Simulation summary

EAM (force field) run on NiMg2 in #225 (remark: without LO-TO splitting) finished: maximum zone-center phonon frequency (no LO-TO splitting) = 242 cm⁻¹
DFT-LDA run on L12 TiPd3 in Pm-3m (remark: without LO-TO splitting) finished: maximum zone-center phonon frequency (no LO-TO splitting) = 227 cm⁻¹
PET-OMat-S (machine-learned potential) run on InNiAuAg in #156 (remark: without LO-TO splitting) finished: maximum zone-center phonon frequency (no LO-TO splitting) = 218 cm⁻¹
PET-OMat-S (machine-learned potential) run on ScCo2O6 in #162 (remark: without LO-TO splitting) finished: maximum zone-center phonon frequency (no LO-TO splitting) = 669 cm⁻¹
PET-OMat-S (machine-learned potential) run on Ni4Pd3 in I4/mmm (remark: without LO-TO splitting) finished: maximum zone-center phonon frequency (no LO-TO splitting) = 256 cm⁻¹
r²SCAN run on H-type La2Si2O7, uniaxial strain ∥ [010]: +0.75% (remark: without LO-TO splitting) finished: maximum zone-center phonon frequency (no LO-TO splitting) = 1029 cm⁻¹
SevenNet-0 (machine-learned potential) run on AlFeCo7Ta3 in #156 (remark: without LO-TO splitting) finished: maximum zone-center phonon frequency (no LO-TO splitting) = 313 cm⁻¹
PET-OMAD-S (machine-learned potential) run on Ge2SSe in P4/mmm (remark: without LO-TO splitting) finished: maximum zone-center phonon frequency (no LO-TO splitting) = 118 cm⁻¹
PET-MAD-S 1.6 (machine-learned potential) run on InCaAsS in #160 (remark: without LO-TO splitting) finished: maximum zone-center phonon frequency (no LO-TO splitting) = 286 cm⁻¹
rVV10 run on C14H24N2NiO15P4 in #15, 1.5 GPa (remark: without LO-TO splitting) finished: maximum zone-center phonon frequency (no LO-TO splitting) = 3255 cm⁻¹
MACE-MPA-0 (machine-learned potential) run on In4CuNi5 in #123 (remark: without LO-TO splitting) finished: maximum zone-center phonon frequency (no LO-TO splitting) = 191 cm⁻¹
PET-OMat-S (machine-learned potential) run on Mo3Zr4 in #12 (remark: without LO-TO splitting) finished: maximum zone-center phonon frequency (no LO-TO splitting) = 209 cm⁻¹
PET-OMat-S (machine-learned potential) run on CuMgSb2 in #129 (remark: without LO-TO splitting) finished: maximum zone-center phonon frequency (no LO-TO splitting) = 186 cm⁻¹
GGA-PBEsol run on Al2Ir2Mg in #59 (remark: without LO-TO splitting) finished: maximum zone-center phonon frequency (no LO-TO splitting) = 373 cm⁻¹
MACE-MPA-0 (machine-learned potential) run on VKCs2I6 in #225 (remark: without LO-TO splitting) finished: maximum zone-center phonon frequency (no LO-TO splitting) = 182 cm⁻¹
GGA-PBEsol run on K2Na2PoS in P4/nmm (remark: without LO-TO splitting) finished: maximum zone-center phonon frequency (no LO-TO splitting) = 232 cm⁻¹
PET-OMat-S (machine-learned potential) run on Cd2Li2PSb in #160 (remark: without LO-TO splitting) finished: maximum zone-center phonon frequency (no LO-TO splitting) = 283 cm⁻¹
MACE-MPA-0 (machine-learned potential) run on Ti6Co5Pd in Immm (remark: without LO-TO splitting) finished: maximum zone-center phonon frequency (no LO-TO splitting) = 282 cm⁻¹
HSE run on Al3GaNi4La2 in #115 (remark: without LO-TO splitting) finished: maximum zone-center phonon frequency (no LO-TO splitting) = 312 cm⁻¹
SOGGA run on PbGaPt2Ca in #129 (remark: without LO-TO splitting) finished: maximum zone-center phonon frequency (no LO-TO splitting) = 209 cm⁻¹
MACE-MPA-0+D3(BJ) (machine-learned potential) run on HfSc2SrO6 in #123 (remark: without LO-TO splitting) finished: maximum zone-center phonon frequency (no LO-TO splitting) = 854 cm⁻¹
GGA-PBEsol run on V4N in Pm-3m (remark: without LO-TO splitting) finished: maximum zone-center phonon frequency (no LO-TO splitting) = 731 cm⁻¹
PET-OMat-S (machine-learned potential) run on Zn2CuAu in #59, (001) in-plane biaxial strain of -1.6% (remark: without LO-TO splitting) finished: maximum zone-center phonon frequency (no LO-TO splitting) = 203 cm⁻¹
SevenNet-l3i5 (machine-learned potential) run on MgAu2 in #194 (remark: without LO-TO splitting) finished: maximum zone-center phonon frequency (no LO-TO splitting) = 226 cm⁻¹
PET-OMat-S (machine-learned potential) run on Nb2CoNi2Si4 in P3m1 (remark: without LO-TO splitting) finished: maximum zone-center phonon frequency (no LO-TO splitting) = 355 cm⁻¹
PET-OMat-S+D3(BJ) (machine-learned potential) run on C8H10 in #61, (100) in-plane biaxial strain of -1.5% (remark: without LO-TO splitting) finished: maximum zone-center phonon frequency (no LO-TO splitting) = 3360 cm⁻¹
PET-OMat-S (machine-learned potential) run on In2AuAg2Co in #156 (remark: without LO-TO splitting) finished: maximum zone-center phonon frequency (no LO-TO splitting) = 158 cm⁻¹
GGA-PBEsol run on NaCs3S4 in #71 (remark: without LO-TO splitting) finished: maximum zone-center phonon frequency (no LO-TO splitting) = 477 cm⁻¹
MACE-MPA-0 (machine-learned potential) run on MoCr4Ti2Ta in #47 (remark: without LO-TO splitting) finished: maximum zone-center phonon frequency (no LO-TO splitting) = 239 cm⁻¹
GGA-PBEsol run on Rh7Li in Fm-3m (remark: without LO-TO splitting) finished: maximum zone-center phonon frequency (no LO-TO splitting) = 421 cm⁻¹
GGA-PBEsol run on PbHgSe in #156 (remark: without LO-TO splitting) finished: maximum zone-center phonon frequency (no LO-TO splitting) = 104 cm⁻¹
MACE-MPA-0 (machine-learned potential) run on Bi2In4LiCs in #156 (remark: without LO-TO splitting) finished: maximum zone-center phonon frequency (no LO-TO splitting) = 208 cm⁻¹